## orthorhombic ScVCo2Sb2 [Pmn21]
DFT-r2SCAN results
strongest IR peak position: 275 cm-1
highest infrared intensity among the vibrational modes: 636 km/mol
total infrared intensity: 3854 km/mol
maximum polar-mode LO frequency ωLO: 336 cm-1

## ZnBeSe2 [Pna21]
DFT-r2SCAN results
strongest IR peak position: 446 cm-1
highest infrared intensity among the vibrational modes: 228 km/mol
total infrared intensity: 1336 km/mol
maximum polar-mode LO frequency ωLO: 528 cm-1

## orthorhombic InGaN2 [Pmc21]
DFT-r2SCAN results
strongest IR peak position: 487 cm-1
highest infrared intensity among the vibrational modes: 1235 km/mol
total infrared intensity: 3844 km/mol
maximum polar-mode LO frequency ωLO: 683 cm-1

## rhombohedral CsZr2(PO4)3 [R-3c]
DFT-r2SCAN results
strongest IR peak position: 991 cm-1
highest infrared intensity among the vibrational modes: 9602 km/mol
total infrared intensity: 21723 km/mol
maximum polar-mode LO frequency ωLO: 1205 cm-1

## tetragonal Sr2CuTeO6 [I4/m]
r2SCAN and HSE06 results
strongest IR peak position: 641 cm-1
highest infrared intensity among the vibrational modes: 2042 km/mol
total infrared intensity: 6722 km/mol
maximum polar-mode LO frequency ωLO: 751 cm-1

## cubic Ba6ZrS8 [Fm-3m]
r2SCAN+rVV10 and r2SCAN results
strongest IR peak position: 200 cm-1
highest infrared intensity among the vibrational modes: 2210 km/mol
total infrared intensity: 6229 km/mol
maximum polar-mode LO frequency ωLO: 285 cm-1

## Cs2TiGe3O9 [P63/m]
DFT-r2SCAN results
strongest IR peak position: 746 cm-1
highest infrared intensity among the vibrational modes: 3811 km/mol
total infrared intensity: 14327 km/mol
maximum polar-mode LO frequency ωLO: 891 cm-1

## orthorhombic ZnFeRhO4 [Imma]
r2SCAN+U and HSE06 results
strongest IR peak position: 516 cm-1
highest infrared intensity among the vibrational modes: 774 km/mol
total infrared intensity: 4409 km/mol
maximum polar-mode LO frequency ωLO: 653 cm-1

## triclinic Y4MgV3O12 [P-1]
r2SCAN+U and HSE06 results
strongest IR peak position: 304 cm-1
highest infrared intensity among the vibrational modes: 1580 km/mol
total infrared intensity: 20256 km/mol
maximum polar-mode LO frequency ωLO: 736 cm-1

## β-As2Te3 [R-3m]
r2SCAN+rVV10 and r2SCAN results
strongest IR peak position: 15 cm-1
highest infrared intensity among the vibrational modes: 7745 km/mol
total infrared intensity: 8160 km/mol
maximum polar-mode LO frequency ωLO: 188 cm-1

## Li2ZnI4 [Pnma]
r2SCAN+rVV10 and r2SCAN results
strongest IR peak position: 176 cm-1
highest infrared intensity among the vibrational modes: 347 km/mol
total infrared intensity: 1756 km/mol
maximum polar-mode LO frequency ωLO: 281 cm-1

## VF4 [P21/c]
PBEsol+U results
strongest IR peak position: 454 cm-1
highest infrared intensity among the vibrational modes: 590 km/mol
total infrared intensity: 2316 km/mol
maximum polar-mode LO frequency ωLO: 859 cm-1

## monoclinic Y2ScCrS6 [P21/c]
r2SCAN and PBEsol+U results
strongest IR peak position: 253 cm-1
highest infrared intensity among the vibrational modes: 995 km/mol
total infrared intensity: 6736 km/mol
maximum polar-mode LO frequency ωLO: 377 cm-1

## orthorhombic PbO [Pnma]
r2SCAN+rVV10 and r2SCAN results
strongest IR peak position: 155 cm-1
highest infrared intensity among the vibrational modes: 784 km/mol
total infrared intensity: 1862 km/mol
maximum polar-mode LO frequency ωLO: 534 cm-1

## hexagonal KCoP3O9 [P-6c2]
r2SCAN+U and HSE06 results
strongest IR peak position: 1242 cm-1
highest infrared intensity among the vibrational modes: 2313 km/mol
total infrared intensity: 9381 km/mol
maximum polar-mode LO frequency ωLO: 1343 cm-1

## orthorhombic Pb5Zr2Ti3O15 [Pmm2]
DFT-r2SCAN results
strongest IR peak position: 157 cm-1
highest infrared intensity among the vibrational modes: 5575 km/mol
total infrared intensity: 35462 km/mol
maximum polar-mode LO frequency ωLO: 818 cm-1

## orthorhombic CaZn2Ti2O7 [Imm2]
DFT-r2SCAN results
strongest IR peak position: 354 cm-1
highest infrared intensity among the vibrational modes: 3292 km/mol
total infrared intensity: 13426 km/mol
maximum polar-mode LO frequency ωLO: 833 cm-1

## SrZnFe(PO4)2 [P-1]
r2SCAN+U and HSE06 results
strongest IR peak position: 1090 cm-1
highest infrared intensity among the vibrational modes: 1034 km/mol
total infrared intensity: 8076 km/mol
maximum polar-mode LO frequency ωLO: 1183 cm-1

## CrTiF5 [C2/m]
r2SCAN+U and HSE06 results
strongest IR peak position: 547 cm-1
highest infrared intensity among the vibrational modes: 1004 km/mol
total infrared intensity: 2696 km/mol
maximum polar-mode LO frequency ωLO: 727 cm-1

## La3GaOS5 [Pnma]
DFT-r2SCAN results
strongest IR peak position: 200 cm-1
highest infrared intensity among the vibrational modes: 760 km/mol
total infrared intensity: 6143 km/mol
maximum polar-mode LO frequency ωLO: 448 cm-1

## monoclinic RbZnPO4 [P21]
DFT-r2SCAN results
strongest IR peak position: 1000 cm-1
highest infrared intensity among the vibrational modes: 726 km/mol
total infrared intensity: 3709 km/mol
maximum polar-mode LO frequency ωLO: 1142 cm-1

## Au3VSe4 [P-43m]
r2SCAN+rVV10 and r2SCAN results
strongest IR peak position: 111 cm-1
highest infrared intensity among the vibrational modes: 78.2 km/mol
total infrared intensity: 204 km/mol
maximum polar-mode LO frequency ωLO: 283 cm-1

## cubic MgHg3Te4 [P-43m]
r2SCAN+rVV10 and r2SCAN results
strongest IR peak position: 249 cm-1
highest infrared intensity among the vibrational modes: 548 km/mol
total infrared intensity: 1402 km/mol
maximum polar-mode LO frequency ωLO: 256 cm-1

## cubic AlCr5Se8 [F-43m]
r2SCAN and HSE06 results
strongest IR peak position: 322 cm-1
highest infrared intensity among the vibrational modes: 1680 km/mol
total infrared intensity: 2643 km/mol
maximum polar-mode LO frequency ωLO: 335 cm-1

## orthorhombic Ag2BO2F [Cmcm]
DFT-r2SCAN results
strongest IR peak position: 1395 cm-1
highest infrared intensity among the vibrational modes: 2365 km/mol
total infrared intensity: 3553 km/mol
maximum polar-mode LO frequency ωLO: 1536 cm-1

## triclinic NiAsO3 [P1]
r2SCAN+U and HSE06 results
strongest IR peak position: 693 cm-1
highest infrared intensity among the vibrational modes: 585 km/mol
total infrared intensity: 3044 km/mol
maximum polar-mode LO frequency ωLO: 918 cm-1

## tetragonal BaHfN2 [P4/nmm]
DFT-r2SCAN results
strongest IR peak position: 398 cm-1
highest infrared intensity among the vibrational modes: 3386 km/mol
total infrared intensity: 5919 km/mol
maximum polar-mode LO frequency ωLO: 748 cm-1

## monoclinic EuAl3(BO3)4 [C2]
r2SCAN and HSE06 results
strongest IR peak position: 1233 cm-1
highest infrared intensity among the vibrational modes: 2584 km/mol
total infrared intensity: 18484 km/mol
maximum polar-mode LO frequency ωLO: 1485 cm-1

## CaHBr [P4/nmm]
r2SCAN+rVV10 and r2SCAN results
strongest IR peak position: 832 cm-1
highest infrared intensity among the vibrational modes: 1957 km/mol
total infrared intensity: 3031 km/mol
maximum polar-mode LO frequency ωLO: 1136 cm-1

## orthorhombic CsCaI3 [Pnma]
r2SCAN+rVV10 and r2SCAN results
strongest IR peak position: 169 cm-1
highest infrared intensity among the vibrational modes: 178 km/mol
total infrared intensity: 615 km/mol
maximum polar-mode LO frequency ωLO: 204 cm-1

## orthorhombic GdLuO3 [Pnma]
r2SCAN and HSE06 results
strongest IR peak position: 340 cm-1
highest infrared intensity among the vibrational modes: 738 km/mol
total infrared intensity: 4296 km/mol
maximum polar-mode LO frequency ωLO: 644 cm-1

## trigonal BaMn(SO4)2 [P321]
r2SCAN+U and HSE06 results
strongest IR peak position: 1113 cm-1
highest infrared intensity among the vibrational modes: 2935 km/mol
total infrared intensity: 7359 km/mol
maximum polar-mode LO frequency ωLO: 1216 cm-1